MACE-MPA-0 (machine-learned potential) gives a (001)-oriented surface of rock-salt rubidium chloride (6.7 Å thick) a surface energy of 0.13 J/m2. PET-OMat-S (machine-learned potential) predicts that a (001)-oriented surface of FeSi-type SnRh (10.3 Å thick) has a surface energy of 0.94 J/m2. DFT-PBEsol gives the (11-20) surface of Hf3ZrN4 [R-3m] (6.4 Å film) a surface energy of 3.03 J/m2. MACE-MPA-0 (machine-learned potential) predicts that the (010) surface of InS [Pnnm] (5.3 Å film) has a surface energy of 0.54 J/m2. DFT-PBE predicts that a (010)-oriented surface of ZnCdMg2O4 [Amm2] (8.0 Å thick) has a surface energy of 2.63 J/m2. EAM (force field) predicts that the (10-11) surface of Cu2Al3 [R-3m] (4.9 Å film) has a surface energy of 1.34 J/m2. DFT-PBEsol gives the (111) surface of vacancy-ordered double perovskite Rb2WCl6 [Fm-3m] (11.4 Å film) a surface energy of 0.08 J/m2. DFT-PBEsol predicts that a (010)-oriented surface of Al3Ga2InAs6 [Cm] (6.1 Å thick) has a surface energy of 0.77 J/m2. vdW-DF-cx predicts that a (100)-oriented surface of ordered AlP0.6As0.4 [Imm2] (5.9 Å thick) (remark: doubtful: it includes the strain energy of another functional's geometry) has a surface energy of 1.08 J/m2. EAM (force field) predicts that a (100)-oriented surface of Cu6Ni [C2/m] (12.4 Å thick) has a surface energy of 2.22 J/m2. DFT-PBEsol predicts that the (110) surface of CoPt2Cu [Pmmm] (6.5 Å film) has a surface energy of 1.95 J/m2. DFT-PBE predicts that a (11-20)-oriented surface of Pb3C2Ge [P3m1] (8.0 Å thick) has a surface energy of 0.49 J/m2.